Cu substituting for Al at the Σ3 (111)[1-10] symmetric tilt grain boundary in RhAl with the CsCl structure, replacing the most tightly squeezed aluminum atom, one solute atom for every 0.61 nm² by r2SCAN meta-GGA (remark: not checked against measurements) -> segregation energy from a substitutional site in bulk RhAl (negative if bound) 0.15 eV
Rh on the Al site at the coincidence interface between RhAl(110) and O-terminated α-quartz SiO₂(0001), antisite on an Al site, 0.8 Å from the interface, 1.25 nm²/antisite, 10:6 matched surface cells, rotated 0°, SiO₂ strained by 0.9%/-1.1% by r2SCAN meta-GGA (remark: not checked against measurements; an idealized interface, with no sites tried inside the SiO2; the partner has distorted) -> segregation energy from a substitutional site in bulk RhAl (negative if bound) 0.46 eV